Computed values

With r2SCAN+D3(BJ), we obtain for In3Se4 (space group R-3m) (uniaxially strained by -1.2% along [1-100]) a cell parameter along the c axis of 38.42 angstrom, a mass density of 6.246 g/cm3, an average nearest-neighbor distance of 2.714 angstrom, a min. In–1NN distance of 2.639 angstrom, a longest In bond length in the first coordination shell of 2.828 angstrom and a mean transverse normal strain of 0.369 %. In experiments on unstrained In3Se4 (layered rhombohedral, R-3m), a = 3.964, c = 39.59 Å. With r2SCAN, we obtain for InCo2Nb2 (space group P4/mbm) (uniaxially strained by -1.5% along [100]) a cell parameter along the c axis of 3.089 angstrom, a mass density of 9.211 g/cm3, an average nearest-neighbor distance of 2.565 angstrom, a min. Nb–1NN distance of 2.549 angstrom, a longest Nb bond length in the first coordination shell of 2.611 angstrom and a mean transverse normal strain of 0.530 %. Calculations on Ba2SeH2 (space group I4/mmm) (uniaxially strained by +0.8% along [100]) with HSE06 yield a cell parameter along the c axis of 13.79 angstrom, a mass density of 4.860 g/cm3, an average nearest-neighbor distance of 2.805 angstrom, a min. Ba–1NN distance of 2.631 angstrom, a longest Ba bond length in the first coordination shell of 2.639 angstrom and a mean transverse normal strain of -0.138 %. Calculations on RhBaO6I (space group P312) with HSE06 yield a cell parameter along the c axis of 5.788 angstrom, a mass density of 5.659 g/cm3, a min. Ba–1NN distance of 2.671 angstrom and a longest Ba bond length in the first coordination shell of 2.671 angstrom.